First-principles data

Formula  System  Theory  Remark  Smallest r(Cl–Rh) to a substrate atom [Å]  Largest Cl(adsorbate)–Rh(surface) bond distance [Å]  Vertical position with respect to the top non-H surface atom prior to adsorption [Å]
bare Rh(111) surface  Cl atom (bonded to 3 Rh of the surface; one of 2 alike) of reacted InCl3 (split into ClIn (on Rh) and 2 × Cl (on Rh)), adsorbed at an areal density of 1.01/nm²  r²SCAN+rVV10  other products may be lower  2.41  2.43  1.9